DFT results

crystal & symmetry & system & functional & lattice parameter a [Å] & b [Å] & c [Å] & ρ [g/cm^3] & mean distance to the closest neighbouring atom [Å] & distance from nickel to the closest atom in its first coordination shell [Å] \\
\hline
Pd$_3$NiGe$_2$Si$_2$ & Pm & uniaxial strain ∥ [100]: +0.75% & DFT (PBE) & 5.639 & 3.498 & 6.164 & 7.911 & 2.429 & 2.404 \\